r2SCAN+rVV10 predicts that the reaction O-H* + MoCl5 → O-MoCl4* + HCl at a full inhibitor layer of benzotriazole (bound by benzotriazole + OH* → C6H4N3* + H2O; 2.1 per nm²) on amorphous SiO2 with 4.1 OH/nm² (cell footprint 1.45 nm²) (remark: not checked against measurements; one patch of a glass that a learned potential made; the slab has a lower form) has a ΔE_TS (vs. separated reactants) of -0.03 eV, an activation energy from the adsorbed state of 0.94 eV, a shift of the transition-state energy by the inhibitor, inhibited less uninhibited surface, each at its best site of 0.39 eV, a reaction energy with the products still adsorbed, referenced to the separated reactants of -0.25 eV and a ΔE_rxn (separated reactants → separated products) of -0.23 eV.